Calculated properties

[DFT (r2SCAN)] InGaAs2 (space group I-42m, no. 121), lead atom occupying a gallium lattice site (site 2 of 2), 12.5% Pb-doped: calculated highest occupied to lowest unoccupied eigenvalue gap = 0.000 eV
[HSE06+D3(BJ)] As5Te7I (space group P1), Se substituting for As (site 1 of 5), 1 in 10: calculated highest occupied to lowest unoccupied eigenvalue gap = 0.000 eV
[hybrid DFT (HSE06)] Sr2AlNbO6 (space group Fm-3m, no. 225), tin atom occupying a niobium lattice site, 1/4 substitution: calculated highest occupied to lowest unoccupied eigenvalue gap = 0.000 eV
[DFT (r2SCAN)] FeSi2 (space group Cmce), Ti substituting for Fe (site 2 of 2), 1 in 8: calculated highest occupied to lowest unoccupied eigenvalue gap = 0.062 eV
[hybrid DFT (HSE06)] RuAl2 (space group I4/mmm, no. 139), antimony atom occupying a ruthenium lattice site, 1/9 substitution (remark: doubtful: the moment doesn't fit the electron count, so bands are partly filled on this k-mesh): calculated highest occupied to lowest unoccupied eigenvalue gap = 0.000 eV, total spin magnetic moment of the cell = 2.5 μ_B, maximum atom-resolved spin moment = 0.510 μ_B
[hybrid DFT (HSE06)] LiZrPdAl (space group F-43m, no. 216), beryllium atom occupying a lithium lattice site, 1/8 substitution: calculated highest occupied to lowest unoccupied eigenvalue gap = 0.000 eV
[DD-r²SCANH] epsilon-GaSe, iridium atom occupying a gallium lattice site (site 1 of 2), 1/16 substitution (remark: doubtful: the step to a band edge, which was taken from another method's bands, may not hold here): calculated highest occupied to lowest unoccupied eigenvalue gap = 0.000 eV
[DFT (PBEsol)] GeS2 (space group I-42d, no. 122), gold atom occupying a germanium lattice site, 1/10 substitution: calculated highest occupied to lowest unoccupied eigenvalue gap = 0.000 eV
[DFT (LDA)] In3GaAs4 (space group Amm2, no. 38), germanium atom occupying an arsenic lattice site (site 4 of 5), 1/16 substitution: calculated highest occupied to lowest unoccupied eigenvalue gap = 0.000 eV
[DFT (PBEsol)] Ga6AlAs6Sb (space group R3m), neutral Ga interstitial, 42-atom cell: calculated highest occupied to lowest unoccupied eigenvalue gap = 0.000 eV
[WC] Cu2HgSiS3Te (space group Cm, no. 8), antimony atom occupying a mercury lattice site, 1/4 substitution: calculated highest occupied to lowest unoccupied eigenvalue gap = 0.000 eV
[BLYP] Cs4RhO4 (space group C2/m, no. 12), phosphorus atom occupying an oxygen lattice site, 1/16 substitution: calculated highest occupied to lowest unoccupied eigenvalue gap = 0.058 eV